Calculated properties

At the HSE06 level, TaW<sub>2</sub> (P6<sub>3</sub>/mmc) shows an electronic density of states near the Fermi level (within about 0.4 eV) of 0.552 states/eV per atom.